DFT results

DFT (r2SCAN) predicts that Zn2SnSiN4 (space group Pmn21) has a total magnetic moment per atom of 0.00 μB/atom. DFT (r2SCAN) gives NbPd6Tl (space group P4/mmm) a total magnetic moment per atom of 0.00 μB/atom. DFT (r2SCAN) predicts that Li8SrAl4 (space group #139) has a total magnetic moment per atom of 0.00 μB/atom. DFT (r2SCAN) gives Ba8In8O19 (space group #8) a total magnetic moment per atom of 0.00 μB/atom. DFT (PBEsol) gives Cu2TeSe2 (space group #12) a total magnetic moment per atom of 0.00 μB/atom. DFT (r2SCAN) predicts that Er5Si3 (space group #193) (remark: 4f moments left out) has a total magnetic moment per atom of 0.00 μB/atom. r2SCAN+rVV10 gives Cd2Sn2Bi3P (space group #5) a total magnetic moment per atom of 0.00 μB/atom. r2SCAN0 predicts that LiDyO2 (space group #62) (remark: 4f moments left out) has a total magnetic moment per atom of 0.00 μB/atom. hybrid DFT (HSE06) predicts that Ruddlesden-Popper K3Mn2F7 has a total magnetic moment per atom of 0.00 μB/atom. DFT (r2SCAN) predicts that Cd3Ga2Ge3O12 (space group #230) has a total magnetic moment per atom of 0.00 μB/atom. r2SCAN+rVV10 gives BaPd2Ge (space group #59) a total magnetic moment per atom of 0.00 μB/atom. DFT (r2SCAN) predicts that lanthanum oxytelluride (space group #139) has a total magnetic moment per atom of 0.00 μB/atom. r2SCAN+rVV10 gives β-gallium oxide (space group #12) a total magnetic moment per atom of 0.00 μB/atom. DFT (r2SCAN) predicts that beta-lithium orthotantalate has a total magnetic moment per atom of 0.00 μB/atom. DFT (r2SCAN) gives MgFeCo (space group Imma) a total magnetic moment per atom of 1.39 μB/atom. DFT (r2SCAN) gives LaTi4Se8 (space group #5) a total magnetic moment per atom of 0.00 μB/atom.